Simulation summary

## 2H-SiC (P63mc), +2.4% biaxial strain in the (10-10) plane, other dimensions held
GW (G0W0@PBE) results
calculated Eg^dir: 4.851 eV
measured: unstrained SiC (cubic, F-43m): smallest direct gap = 6.0 eV (300 K)

## ordered Sn0.25Ge0.5Si0.25O2 (Imm2, No. 44)
mBJ results
calculated Eg^dir: 3.644 eV

## TlInS3 (R3m, No. 160), under biaxial strain of -1% in the (0001) plane
r²SCAN+rVV10 results
calculated Eg^dir: 0.595 eV

## strontium carbide (I4/mmm, No. 139), lattice fixed to that of BaC2
DFT (PBE) results
calculated Eg^dir: 2.753 eV